First-principles data

Ta/N co-doped CaTiO3 perovskite (1 Ta replacing Ti and 1 N replacing O per 8 f.u.), most stable configuration found, fully relaxed cell, P1 symmetry
functional: r2SCAN+rVV10
remark: not checked against measurements
fractional contribution of oxygen to the valence band edge: 0.48
fractional contribution of nitrogen to the valence band edge: 0.38
fractional contribution of tantalum to the valence band edge: 0.06
fractional contribution of titanium to the valence band edge: 0.05
titanium character of the conduction-band-edge states: 0.93
oxygen character of the conduction-band-edge states: 0.05

perovskite KTaO3, stress-free, space group Pm-3m
functional: r2SCAN+rVV10
remark: not checked against measurements
fractional contribution of oxygen to the valence band edge: 1
tantalum character of the conduction-band-edge states: 0.94